An ordered monolayer of the thiol C10H5F17S (R-SH → RS* + H*, R = 1H,1H,2H,2H-perfluorodecyl, H* on a surface anion) on (-111) face of bare monoclinic HfO2 (3.44 × 10¹⁴ molecules/cm², 3 per cell) was studied in BEEF-vdW on rev-vdW-DF2 geometries (remark: not checked against measurements; protons moved, so the layer isn't quite the equation's product), where its reaction energy per molecule (from the uncoated surface and the gas, negative if favourable) equals -1.72 eV.
An ordered monolayer of the carboxylic acid C13H23F3O2 (R-COOH → RCOO* + ½ H2, R = 12,12,12-trifluorododecyl) on clean Ru(0001) (3.97 × 10¹⁴ molecules/cm², 1 per cell) was studied in r2SCAN+rVV10 on rev-vdW-DF2 geometries (remark: not checked against measurements), where its reaction energy per molecule (from the uncoated surface and the gas, negative if favourable) equals -2.47 eV and its work function of the uncoated surface equals 5.17 eV.
An ordered monolayer of C6H6O (R-OH → RO* + ½ H2, R = phenyl) on clean Cu(111) (3.64 × 10¹⁴ molecules/cm², 1 per cell) was studied in r2SCAN+rVV10 on rev-vdW-DF2 geometries (remark: not checked against measurements), where its reaction energy per molecule (from the uncoated surface and the gas, negative if favourable) equals -0.71 eV and its work function of the uncoated surface equals 4.95 eV.
An ordered monolayer of the silanetriol C11H26O4Si (O-H* + R-Si(OH)3 → O-Si(OH)2R* + H2O, R = 11-hydroxyundecyl) on surface-hydroxylated alpha-Al2O3(0001) with bridged OH groups at an areal density of 15.3 nm⁻² (3.41 × 10¹⁴ molecules/cm², 2 per cell) was studied in optB88-vdW on rev-vdW-DF2 geometries (remark: not checked against measurements; the silanes aren't cross-linked), where its reaction energy per molecule (from the uncoated surface and the gas, negative if favourable) equals -1.71 eV.
Within BEEF-vdW on rev-vdW-DF2 geometries, an ordered monolayer of the phosphonic acid C12H27O3P (R-PO(OH)2 → RPO3H* + ½ H2, R = dodecyl) on clean W(110) (4.72 × 10¹⁴ molecules/cm², 1 per cell) (remark: not checked against measurements) is found to have a reaction energy per molecule (from the uncoated surface and the gas, negative if favourable) of -3.09 eV and a work function of the uncoated surface of 5.07 eV.
An ordered monolayer of the alkyne C12H5F17 (R-C≡CH → RCC* + ½ H2, R = 1H,1H,2H,2H-perfluorodecyl) on clean Mo(110) (2.86 × 10¹⁴ molecules/cm², 1 per cell) was studied in r2SCAN+rVV10 on rev-vdW-DF2 geometries (remark: not checked against measurements), where its reaction energy per molecule (from the uncoated surface and the gas, negative if favourable) equals -4.49 eV and its work function of the uncoated surface equals 4.76 eV.
An ordered monolayer of the aminosilane C16H21NSi (O-H* + R-SiMe2(NMe2) → O-SiMe2R* + HNMe2, R = biphenyl-4-yl) on α-quartz SiO2(0001) with 9.7 geminal silanols per nm² (2.44 molecules per nm², 2 per cell) was studied in BEEF-vdW on rev-vdW-DF2 geometries (remark: not checked against measurements; includes a rearrangement of the surface), where its reaction energy per molecule (from the uncoated surface and the gas, negative if favourable) equals -0.85 eV.
Within r2SCAN+rVV10 on rev-vdW-DF2 geometries, an ordered monolayer of the thiol C18H38S (R-SH → RS* + H*, R = octadecyl, H* on a surface anion) on bare anatase TiO2(101) (3.45 molecules per nm², 2 per cell) (remark: not checked against measurements; protons moved, so the layer isn't quite the equation's product) is found to have a reaction energy per molecule (from the uncoated surface and the gas, negative if favourable) of -2.31 eV.
An ordered monolayer of the phosphonic acid C4H11O3P (R-PO(OH)2 → RPO3H* + ½ H2, R = butyl) on bare TiN(100) surface (3.2 × 10¹⁴ molecules/cm², 2 per cell) was studied in r2SCAN+rVV10 on rev-vdW-DF2 geometries (remark: not checked against measurements), where its reaction energy per molecule (from the uncoated surface and the gas, negative if favourable) equals -3.65 eV and its work function of the uncoated surface equals 2.79 eV.